triclinic Fe2W2MoO12 [P-1] was studied in r2SCAN+U, where its largest local moment equals 4.04 μB, its μ_0M_s equals 0.00 T and its min(E_non-FM) − E_FM equals -5 meV per magnetic atom.
tetragonal Ca2Ti4O7 [I4/mmm] was studied in r²SCAN (remark: the magnetic order is undecided), where its largest local moment equals 0.23 μB, its μ_0M_s equals 0.07 T, its absolute DOS spin polarization at E_F equals 28 % and its min(E_non-FM) − E_FM equals 0.0 meV per magnetic atom.
Within r²SCAN, tetragonal Ti2V10W3Ag5 [P4/nmm] is found to have a largest local moment of 0.95 μB, a μ_0M_s of 0.00 T, an absolute DOS spin polarization at E_F of 0.00 % and a min(E_non-FM) − E_FM of -9.3 meV per magnetic atom.
orthorhombic Tb2Fe2NiSi5 [Ibam] was studied in r²SCAN (remark: 4f moments left out), where its largest local moment equals 1.49 μB, its μ_0M_s equals 0.00 T, its absolute DOS spin polarization at E_F equals 0.00 % and its min(E_non-FM) − E_FM equals -45 meV per magnetic atom.
Within r²SCAN, KTi3Mo10S26 [Pm] (remark: the magnetic order is undecided) is found to have a largest local moment of 0.33 μB, a μ_0M_s of 0.01 T and a min(E_non-FM) − E_FM of 0.0 meV per magnetic atom.
Within r2SCAN+U, orthorhombic CoOF [Pmn21] is found to have a largest local moment of 2.82 μB and a μ_0M_s of 0.00 T.
Within r²SCAN, orthorhombic Co3Ge2 [Pnma] is found to have a largest local moment of 1.34 μB, a μ_0M_s of 0.00 T, an absolute DOS spin polarization at E_F of 0.00 % and a min(E_non-FM) − E_FM of -46 meV per magnetic atom.
rhombohedral Eu6TeO12 [R-3] was studied in r²SCAN, where its largest local moment equals 5.95 μB, its μ_0M_s equals 1.53 T and its min(E_non-FM) − E_FM equals 7 meV per magnetic atom.